First-principles data

methyl-functionalized amorphous SiO$_2$ (model of SiOCH) with 2.8 Si-CH$_3$/nm² and 1.4 OH/nm², butanoic acid adsorbed, in-plane cell area 1.45 nm²
functional: transition-state theory on rev-vdW-DF2//r2SCAN+rVV10
remark: not checked against measurements; one patch of a glass that a learned potential made; the slab may have a lower form
Arrhenius E$_a$ for molecular desorption at 250 °C: 0.81 eV
log10 of the rate coefficient for molecular desorption in s⁻¹ at 150 °C: 8.3
log10 of the rate coefficient for molecular desorption in s⁻¹ at 250 °C: 10.1
log10 of the rate coefficient for molecular desorption in s⁻¹ at 350 °C: 11.4
log10 of the rate coefficient for molecular desorption in s⁻¹ at 450 °C: 12.3

gaseous Ga(O2CH)⁻, doublet, rearranged, anion of: (formato)gallium
functional: ωB97X-D3(BJ)
ZPVE: 0.606 eV
lowest harmonic wavenumber ν̃_min: 98 cm-1
highest vibrational frequency in the harmonic approximation: 2891 cm-1

rutile tin(IV) oxide (space group P4$_2$/mnm), Ga substitutional on Sn
functional: HSE06
remark: a charge may not be stable; not checked against measurements
zero-phonon line for electron capture in charge state 0: 2.16 eV
Franck–Condon shift for electron capture at charge 0: 1.26 eV
⟨ħω⟩ (e⁻ capture, initial q = 0): 52 meV
lower bound on the Huang–Rhys factor S for electron capture in charge state 0: 24.0
classical CC-diagram barrier to nonradiative electron trapping by a defect of charge 0: 0.16 eV
free-to-bound emission peak (radiative electron capture, initial q = 0): 0.90 eV

P + Sc system (two neutral atoms in free space), lowest potential curve found, separated-atom asymptote set to zero
functional: scalar-relativistic ωB97M-V
remark: not checked against measurements
pair potential V(r) at r = 0.15 Å: 10958.7 eV
pair potential V(r) at r = 0.2 Å: 6280.2 eV
pair potential V(r) at r = 0.25 Å: 3990.9 eV
pair potential V(r) at r = 0.3 Å: 2744.9 eV
pair potential V(r) at r = 0.35 Å: 1886.0 eV
pair potential V(r) at r = 0.4 Å: 1327.4 eV

molecule of O$_2$ occupying an interstice of the amorphous In$_2$O$_3$ network, site: beside a void, form at q = 0: triplet O$_2$, metal bonds: none on either O, E$_C$ − E$_F$ = 0 eV, reference: O$_2$(g)
functional: HSE06
remark: a learned potential made the glass; not checked against measurements, and a related check on crystals missed; without dispersion; one site in one model
charged-state formation energy (q = 0): 0.89 eV
charged-state formation energy (q = -1): 0.56 eV
charged-state formation energy (q = -2): 0.83 eV

Br + Kr system (two neutral atoms in free space), state: lowest found, ratio: interaction energy / unscreened nuclear repulsion energy
functional: scalar-relativistic r2SCAN
remark: not checked against measurements
screening function φ(1.3 Å): 0.00385
screening function φ(1.4 Å): 0.00286
screening function φ(1.5 Å): 0.00216
screening function φ(1.6 Å): 0.00165
screening function φ(1.8 Å): 0.000927
screening function φ(2 Å): 0.000501

Ni$_6$Si$_2$B (space group P$\bar{6}$2m), after r2SCAN structural relaxation
functional: PBEsol
ballistic conductance per unit area across the (0001) plane: 0.868 ×10¹⁵ S/m²
ballistic conductance per unit area across the (10$\bar{1}$0) plane: 0.535 ×10¹⁵ S/m²
ballistic conductance per unit area across the (11$\bar{2}$0) plane: 0.551 ×10¹⁵ S/m²
ballistic conductance per unit area across the (10$\bar{1}$1) plane: 0.799 ×10¹⁵ S/m²

single Al vacancy on CuAl(100) (C2/m structure, Al/Cu termination), ideal surface cut, minimum-energy termination, setting with β = 125°
functional: RPBE
remark: the same calculation in r2SCAN missed its lab check on pure metals' adatoms; its lowest form is Al vacancy plus Cu vacancy plus Cu adatom; this ideal face wouldn't be stable in equilibrium
barrier height for diffusion across [0$\bar{1}$0] (lowest metastable state on the path taken as zero): 1.37 eV
transition-state energy relative to the unreconstructed defect for migration perpendicular to [0$\bar{1}$0]: 1.33 eV

indium monophosphide (space group F$\bar{4}$3m), periodically ordered alloy containing 1 Ga_In per 8 In lattice sites, charge-neutral In$_7$GaP$_8$ cell with F$\bar{4}$3m symmetry, sheared on the (111) plane in the [11$\bar{2}$] direction, remaining stresses relaxed to zero
functional: r2SCAN
relative volume change at 1.4% shear strain: 0.0 %
relative volume change at 3.5% shear strain: 0.0 %
relative volume change at 7% shear strain: -0.1 %
relative volume change at 10.5% shear strain: -0.3 %
relative volume change at 14% shear strain: -0.6 %
relative volume change at 17.5% shear strain: -0.9 %

aqueous cleavage of the Si-H bond of Si(SiH3)(PH2)(OH)-H (a cluster model of silicon with phosphorus) by HF2⁻, 3 added explicit waters, c(etchant) = 1 mol/L, along the associative path
functional: PBE0-D3(BJ)/SMD//B3LYP-D4
remark: this method missed its lab check
maximum Gibbs energy rise from the reactants or any minimum to a later transition state at 25 °C: 56.3 kJ mol⁻¹
common logarithm of the transition-state theory (TST) rate per bond per second in 1 molar etchant at 25 °C: 2.9

the gas-phase dissociative electron attachment e⁻ + SiHF2Cl → SiHF2 + Cl⁻
functional: PBE0-D3(BJ)//ωB97X-D3(BJ)
remark: not checked against measurements
reaction threshold energy from thermochemistry at 0 K: 1.37 eV

the gas-phase dissociative ionization e⁻ + NiBr(NH2) → Ni(NH2)⁺ + Br + 2 e⁻
functional: B2GP-PLYP-D3(BJ)//ωB97X-D3(BJ)
remark: not checked against measurements
reaction threshold energy from thermochemistry at 0 K: 10.75 eV

tetragonal germanium(IV) oxide, B substitutional on Ge
functional: r2SCAN with HSE06 band edges + a polaron self-interaction correction
remark: such peaks were too low in GaN; this method missed its lab check on levels
free-to-bound emission peak (radiative electron capture, initial q = 0): 1.26 eV

clean TiN(100) surface, N atom (in C4H12NSi; bonded to 2 C and Si, and to Ti of the surface) of the adsorbed product of the step SiMe2(NMe2)2 → SiMe2(NMe2)* + NMe2*, surface concentration Γ = 0.86 nm⁻²
functional: r2SCAN ΔSCF on r2SCAN+rVV10 geometries
remark: its lab check passed, but had no case like this; the product may have lower forms
N 1s BE shift from the substrate line (initial-state part only): 0.80 eV

1.3 nm⁻² HCl adsorbed on β-Si$_3$N$_4$(0001) with 6.0 nm⁻² NH$_2$ and 6.0 nm⁻² NH, reaction HCl(g) → HCl(surface, split or whole), 1.50 nm² slab cell
functional: RPBE//r2SCAN+rVV10
remark: not checked against measurements
average reaction energy from zero to this coverage: -0.59 eV
interval-averaged reaction energy (coverage from 0.7/nm² to the current coverage): -0.71 eV

the aqueous cleavage of the Y-O bond of Y(OH)2(H2O)-OSi(OH)3 (a cluster model of a silicate of Y) by F⁻, 3 further explicit waters, etchant at 1 mol/L, a path on which the metal first binds the new group
functional: PBE0-D3(BJ)/SMD//B3LYP-D4
remark: this method missed its lab check; the change with temperature is unreliable; rough, as its top isn't a saddle; the metal has fewer neighbors than in many solids, so may react far more easily than its film; the metal may hold too few waters; ωB97M-V's barriers on metals are below measured ones; forms with a further bridge, which can be much lower, were left out
common logarithm of the transition-state theory (TST) rate per bond per second in 1 molar etchant at 80 °C: 8.2

HfZrO4 (space group Cmmm), Bi on Zr's site
functional: r2SCAN with HSE06 band edges
remark: this method missed its lab check
highest stable charge state: 1 e
lowest stable defect charge state: -1 e

surface-bound Ni(CH$_3$C(O)CHC(CH$_2$)O) on NiSi (111), Ni/Si-terminated
functional: rev-vdW-DF2
adsorbate Ni–O bond length: 1.91 Å

clean Cu(111) surface after uptake of 9.1 F atoms/nm², reaction HF(g) → F(surface) + 1/2 H2(g), 0.66 nm² slab cell
functional: rev-vdW-DF2//r2SCAN+rVV10
remark: r2SCAN+rVV10 missed its lab check
average reaction energy from zero to this coverage: -0.01 eV

the gas-phase reaction ZnMe(CH2Ph) → ZnMe + CH2Ph
functional: a collision-limit estimate on r2SCAN-D4//PBE0-D3(BJ)
remark: not checked against measurements
maximum possible log10 k∞ at 200 °C, k∞ in s⁻¹: -7.6
maximum possible log10 k∞ at 300 °C, k∞ in s⁻¹: -3.1
maximum possible log10 k∞ at 400 °C, k∞ in s⁻¹: 0.1

the reaction H2O* + F* → HF* + OH* on Co(0001)
functional: r2SCAN+rVV10//rev-vdW-DF2
remark: the same calculation in rev-vdW-DF2 missed its lab check
activation energy relative to the separately adsorbed reactants: 0.41 eV

rock-salt lanthanum monobismuthide
functional: r2SCAN + Boltzmann transport with electron-phonon scattering
remark: this method missed its lab check; without dispersion, so weakly bound layers or chains may lie too far apart; its Fermi surface is small, so slight doping could change this greatly; may not be converged
ρ$_{ph}$(295 K): 114 uOhm cm
electron mean free path λ at 295 K, from the ρλ product and the phonon-limited resistivity: 24.2 nm

perovskite SrTiO3 with 1 Ce for Ti in 4 formula units, stress-free, space group P1
functional: r2SCAN+rVV10
remark: not checked against measurements
O character of the VBM: 0.84
Ce character of the VBM: 0.13
relative contribution of Ce orbitals to the CB edge: 0.99

diamond cubic Si (space group Fd-3m), interstitial Ti, charge +2, spin 1, about C3v symmetry, nucleus: Si with 4 Si at 2.35 to 2.36 Å, 4.51 Å from the atom with the most spin, mean of 6 alike
functional: r2SCAN on HSE06 geometries
Voronoi spin population of the atom: 0.004 electrons